| Formula | System | Functional | Remark | Result |
|---|---|---|---|---|
| α-cristobalite SiO2(101) with 4.9 single silanols per nm² | band of the Si-O stretch of OH bonded to Si (mixed with the motion of the slab's own bonds; bend of OH bonded to Si; one mode per cell) at the reacting site before the step O-HfCl3* + N2H4 → O-HfCl2(NHNH2)* + HCl (earlier: HfCl4 binds at O-H and loses Cl as HCl), 1.6 nm² cell | r²SCAN+rVV10 | such values missed their lab check in r2SCAN+rVV10 | harmonic wavenumber 967 cm-1; harmonic wavenumber with D in place of H 944 cm-1 |
| Si(110) surface with all other sites capped by H | band of the Si-H stretch of SiH bonded to three Si (one mode per cell) at the reacting site after the step SiH4(g) → SiH3* + H* (at two bonded surface atoms (bare Si and bare Si)), in-plane cell area of 1.3 nm² | r²SCAN+rVV10 | the product may have lower forms | harmonic wavenumber 2140 cm-1; anharmonic wavenumber (Morse estimate) 2060 cm-1; harmonic wavenumber with D in place of H 1539 cm-1 |
| α-aluminum oxide | carbon-zirconium pair (CO–ZrAl), charge -1, C1 symmetry, local vibrational mode: the 2nd highest of 2 | RPBE at r²SCAN's lattice | its lab check passed, but had no case like this; may lie within the host's longitudinal optical band | harmonic wavenumber 913 cm-1 |